Computed values

Within PBEsol, ordered Hf0.25Ti0.75O2 [No. 8] is found to have a theoretical band gap Eg of 2.83 eV.
Within r2SCAN, SrZrO3 (strontium zirconate) [No. 221] (pressure: 5 GPa) is found to have a G_VRH of 104.0 GPa, a modulus of elasticity (Hill average) of 263.3 GPa, an elastic modulus C11 of 385.4 GPa, an elastic modulus C12 of 88.77 GPa and an elastic modulus C44 of 81.73 GPa. As measured, SrZrO3 (perovskite, Pnma) at ambient pressure has a Young's modulus of 170 GPa.